Calculated properties

Compound  System  Method  Remark  E_upright/heaped − E_flat [eV]
supported Ru_2 cluster on a single layer of MoTe2  unreacted with the surface  r2SCAN+rVV10  this method missed its lab check; rests on an intact structure that is metastable against reacting with the surface; the flat form isn't level  0.56
Ta_4/β-Si3N4(0001) (bare surface)  unreacted with the surface  HSE06+D3(BJ)//r2SCAN+rVV10  the same calculation in r2SCAN+rVV10 missed its lab check; an atom lies within the surface; rests on an intact structure that is metastable against reacting with the surface; the surface is metastable, as it has a lower form  -0.66
a 6-atom Mo cluster on bare monoclinic ZrO2(-111)  unreacted with the surface  DFT-PBEsol  the same calculation in r2SCAN+rVV10 missed its lab check  -1.37
a 2-atom Pt cluster on bare RuAl(110)  unreacted with the surface  r2SCAN+rVV10  this method missed its lab check; the program warned about an electronic state; the slab's magnetism may be an artefact  3.07
Sb_3 on bare Ge(100)-p(2×2) featuring buckled surface dimers, no passivation  unreacted with the surface  DFT-PBEsol  the same calculation in r2SCAN+rVV10 missed its lab check  0.57
a 5-atom Au cluster on bare RuO2(110)  unreacted with the surface  r2SCAN+rVV10  this method missed its lab check; the slab's magnetism may be an artefact  0.11